Calculations on CsSc$_3$O$_5$ (Pmmm) with PBEsol yield a volume of 14.4 Å³/atom.